the aqueous oxidation of the Si-Sb bond of SiF3-SbH2 (a cluster model of antimony-doped silicon) by H2O2, 3 further explicit waters, etchant at 1 mol/L, multistep oxidation by LC-ωPBE-D3(BJ)/SMD//B3LYP-D4 (remark: this method missed its lab check) => free energy of activation ΔG_act (25 °C, max. rise from reactants or any prior minimum) 75.6 kJ mol⁻¹, log10 of the per-bond transition state theory rate in s⁻¹ at 25 °C in 1 M etchant -0.5
4H-SiC, Mg-P pair (Mg_Si–P_C), on the quasi-cubic site of C and the quasi-cubic site of Si, net spin 2 μB at charge +1 and 1 μB at charge 0 by HSE (remark: the spin is unsure) => generalised configuration coordinate offset ΔQ between the +1 and 0 charge states 0.92 amu^½ Å, maximum atomic displacement between charge states +1 and 0 0.07 angstrom
In-Ga-Zn oxide (amorphous, 2:1:3 metal atomic ratio), In atom (bonded to 6 O at 2.12 to 2.30 Å) (the higher in coupling of 2 such), non-defective cell, melt-quench realization 3 by r²SCAN with semicore states (remark: such values missed their lab check, which had only other elements; a learned potential made the glass) => C_Q(¹¹⁵In) 229 MHz
reaction Cu(hfac)(cod)* → Cu(hfac)* + cod* on Al-terminated θ-CuAl2(001) precovered with 3.8 CH3 per nm², 1.83 nm² cell, cod: 1,5-cyclooctadiene, hfac: hexafluoroacetylacetonate by harmonic transition-state theory on optB88-vdW//rev-vdW-DF2 (remark: the same calculation in rev-vdW-DF2 missed its lab check on clean surfaces' barriers; the saddle has no imaginary mode on a rigid slab; the surface itself rearranges; the search may have missed a lower arrangement of the layer; may be too fast, as any rise to the separated fragments isn't counted; further bonds break past the saddle) => decadic logarithm of the reactive sticking coefficient at 300 °C in the absence of blocking by the layer 0.0
In-Ga-Zn oxide (amorphous, 10:1:1 metal atomic ratio), O atom (bonded to 3 In; to 4 In without the defect; 3.11 Å from the defect) at an O vacancy (charge 0; the missing O was bonded to 3 In and 1 Ga; nearest metals Ga at 1.7 Å, In at 1.9 Å, In at 2.4 Å, In at 2.9 Å and In at 3.5 Å) by LAK on r²SCAN geometries (remark: such values missed their lab check; a learned potential made the glass) => ¹⁷O C_Q 3.06 MHz
MoF6 adsorbed on the clean m-HfO2(001) surface, intact molecule, surface coverage 0.95 nm^-2 by r²SCAN+rVV10 (remark: partly dissociated, with a bond stretched by over 18%; the surface is metastable, as it has a lower form; at best metastable, as a reacted form is lower in r2SCAN+rVV10; a bond of the surface opens) => deformation energy of the substrate 2.40 eV, adsorbate preparation energy 3.62 eV, E_int between the deformed adsorbate and surface -9.12 eV, nonlocal dispersion contribution to the adsorption energy -0.52 eV
the second transition state in the aqueous cleavage of the Si-Ge bond of Si(OH)3-GeH3 (a cluster model of SiGe) by HF with H3O⁺, 3 further explicit waters, etchant at 1 mol/L, its parts already together, associative path; at this point: Si-Ge breaks by ωB97M-V/SMD//B3LYP-D4 => Wiberg bond index (WBI) for the Si-Ge bond to the departing group 0.22, IAO partial charge of the central Si 1.94 e, leaving Ge atom charge (IAO) -0.35 e
Ir(111) with a (2×2) O adlayer at quarter-monolayer coverage in fcc hollows, band of the scissor of CH2 bonded to two C (the higher in wavenumber of 2 such; one mode per cell) at the reacting site after the step Ru(EtCp)2 → C14H17Ru* + H* (Ru(EtCp)2 dissociates at a C-H bond of an ethyl's CH3), lateral cell size 1.0 nm² by rev-vdW-DF2 (remark: not checked against measurements; the product may have lower forms) => IIR per cell (E ⊥ surface) 0.3 km/mol
reaction NiCp(NO)* → Ni(cyclo[CCHCHCHCH])(NO)* + H* on Ni-terminated δ-Ni2Si(100) (axes b < a < c) by r²SCAN+rVV10//rev-vdW-DF2 (remark: the same calculation in rev-vdW-DF2 missed its lab check; an adsorbate's ring lies on the surface, and has nearly left its metal) => barrier height from the adsorbed reactant to the transition state 1.05 eV
gaseous C2HF3, name: trifluoroethylene by binary-encounter-Bethe (BEB) theory on G0W0 levels//ωB97X-D3(BJ) (remark: this method missed its lab check) => peak electron-impact total ionization cross section (TICS) 7.13 Å²
zinc-blende GaP, Hf on the Ga site (Hf_Ga), overall spin moment 0 μB when the defect charge is +1, 1 μB when it is 0 by r²SCAN (remark: this method missed its lab check) => (0/1+) defect level above the top of the valence band 1.27 eV, (0/1+) defect level below the bottom of the conduction band 0.58 eV
isolated W atom adsorbed at the B-type ledge of Cu(111) (triangular microfacet geometry) by r²SCAN+rVV10 (remark: this method missed its lab check on metal adatoms; the adatom is metastable, as it's lower once it enters or rearranges the surface; functionals disagree on its spin) => adsorption energy at the step foot, relative to the free atom (negative = bound) -4.292 eV
Cu_Al substitutional defect at the coincidence-site interface of NiAl(110) and cubic (3C) SiC(111) with Si termination, 1 solute per 1.16 nm², 10:14 surface unit cell match, twist angle 10.9°, SiC strain 1.4% and -0.6% by RPBE (remark: not checked against measurements; an idealized interface, with no sites tried inside the SiC) => ΔE_seg for the lowest-energy segregation site, bulk NiAl substitutional reference (negative = attractive) -0.24 eV
initially adsorbate-free W(110) slab with H added at an areal density of 7.1 nm⁻², recoil ejection of WH from the surface, single trajectory, E_recoil = 11.43 eV, whole-group kick of WH (shared ligands counted) outward along the normal, 10 W-W + 2 W-H + 2 H-W anchoring bonds, W depth 1.07 Å below the highest atom, 0.85 nm² cell at 0 K, departing fragment = kicked atoms + attached ligands − anything broken off by r²SCAN molecular dynamics => out-of-plane kinetic energy of the departing fragment at 16.19 fs 9.94 eV, out-of-plane kinetic energy of the departing fragment at 31.59 fs 8.19 eV, out-of-plane kinetic energy of the departing fragment at 50.23 fs 6.45 eV, out-of-plane kinetic energy of the departing fragment at 71.83 fs 4.42 eV, out-of-plane kinetic energy of the departing fragment at 95.65 fs 3.01 eV, out-of-plane kinetic energy of the departing fragment at 127.57 fs 1.88 eV
bare InP(110), reaction H2 → H* + H* (dissociative adsorption), 1.47 nm² cell by transition-state theory on RPBE//r²SCAN+rVV10 (remark: r2SCAN+rVV10 missed its lab check on barriers) => log10 of the rate in s⁻¹ per unoccupied site for gas-phase reactant at 1 Torr crossing the barrier at 100 °C -16.7, log10 of the rate in s⁻¹ per unoccupied site for gas-phase reactant at 1 Torr crossing the barrier at 200 °C -12.3, log10 of the rate in s⁻¹ per unoccupied site for gas-phase reactant at 1 Torr crossing the barrier at 300 °C -9.5, log10 of the rate in s⁻¹ per unoccupied site for gas-phase reactant at 1 Torr crossing the barrier at 400 °C -7.4
cleavage of the Sn-O bond in SnF3-OSi(OH)3 (a model cluster for Sn silicate) by aqueous H3PO4, 3 extra explicit H2O, [etchant] = 1 M, incoming ligand coordinates to the metal first by ωB97M-V/SMD//B3LYP-D4 (remark: this method missed its lab check; includes the metal's uptake of water; the metal may hold too few waters; forms with a further bridge, which can be much lower, were left out) => electronic energy of the product complex relative to the isolated reactants -207.8 kJ mol⁻¹
monoclinic Ga2O3, Be-Mg pair (Be_Ga–Mg_Ga), charge -1, spin 1/2, on the Ga site with 4 O at a mean 1.84 Å and the Ga site with 6 O at a mean 2.00 Å, about C1 symmetry, nucleus: Ga with 4 O at 1.83 to 1.86 Å, 3.36 Å from the atom with the most spin by DD-PBE0 on HSE06 geometries (remark: the isotropic part lacks core polarization) => A_iso(⁶⁹Ga) -9.60 MHz, dipolar hyperfine coupling T(⁶⁹Ga) (A∥ = A_iso + 2T) 0.46 MHz
otherwise uncovered (10-10) surface of InN, reaction Ga(CH3)2* → GaCH3* + CH3* (decomposition of an adsorbed fragment; the group's CH3 moves to a surface In atom that is three or more bonds from its site, and its Ga atom bonds to a surface N atom that is two bonds from its site) at two bonded surface atoms (In-H and N-Ga(CH3)2), 1.61 nm² slab cell by transition-state theory on r²SCAN+rVV10 (remark: this method missed its lab check on barriers) => lg(k/s⁻¹) at 400 °C 9.5, lg(k/s⁻¹) at 550 °C 10.0, lg(k/s⁻¹) at 700 °C 10.4
amorphous In-Ga-Zn oxide (In:Ga:Zn = 2:1:2), Zn atom (with a share of the trapped electrons; neighbours O at 1.94, 1.99 and 2.09 Å; nearest metal Ga at 2.45 Å; 1.84 Å from the defect) at an O vacancy (charge 0; the missing O was bonded to 1 In, 1 Ga and 1 Zn; nearest metals Ga at 1.7 Å, Zn at 1.8 Å, Zn at 2.6 Å, In at 2.9 Å and Ga at 3.7 Å) by HSE06 ΔSCF on r²SCAN geometries (remark: not checked against measurements; a learned potential made the glass) => Zn 2p core-level binding energy shift relative to the Zn average in the defect-free film -0.31 eV
In-Ga-Zn oxide (amorphous, 1:4:1 metal atomic ratio), Ga atom (bonded to 4 O at 1.81 to 1.94 Å), non-defective cell, melt-quench realization 5 by LAK on r²SCAN geometries (remark: such values missed their lab check; a learned potential made the glass) => C_Q (e²qQ/h) of ⁷¹Ga 17.5 MHz
bilayer of MoSiGeN4 (N-Si-N-Mo-N-Ge-N from the bottom) on WSi2N4 sliding from AbBcBbA BcCaCcB to AbBcBbA CaAbAaC stacking, stacking order: bottom → top, anions: uppercase, in-plane lattices: strained to match by optB86b-vdW (remark: not checked against measurements) => lattice const. 2.930 angstrom, change in the vacuum-to-vacuum electric potential difference, top minus bottom -303.8 mV, switchable 2D polarization (half the absolute change in out-of-plane dipole moment per unit area) 1.345 pC/m, peak interlayer shear stress (out of AbBcBbA BcCaCcB stacking) 499 MPa
the reaction Al(CH3)2ClI* → Al(CH3)ClI* + CH3* on Al-terminated D023-ZrAl3(110) by harmonic transition-state theory on RPBE//rev-vdW-DF2 => log₁₀ of the forward rate constant kf (s⁻¹) at 200 °C 2.3, log₁₀ of the forward rate constant kf (s⁻¹) at 300 °C 4.1, log₁₀ of the forward rate constant kf (s⁻¹) at 400 °C 5.4, lg(k_rev/s⁻¹) at 300 °C, site-normalised, unit coverages 1.4
initially adsorbate-free Al(110) slab with Cl added at an areal density of 1.1 nm⁻², recoil ejection of Cl from the surface, 4.867 eV Cl recoil perpendicular to and away from the surface, outermost site, 1 Cl–Al surface bond, cell area 0.90 nm², 0 K, one run by r²SCAN molecular dynamics (remark: the fragment may still share charge with the slab where its flight was stopped) => Cl restoring force (t = 111.29 fs) 0.15 eV/Å
amorphous SiO2 with an amorphous HfO2 overlayer, added F atom (bonded to 2 Hf at 2.07 to 2.24 Å with an angle of 139°; 0.3 Å into the amorphous SiO2 from the interface) at an O vacancy with added 2 F (charge 0; 0.8 Å into the amorphous HfO2 from the interface) in a stack by HSE (remark: one small model of the interface; includes a wider rearrangement of the stack) => q_F (IAO, ground state) -0.50 e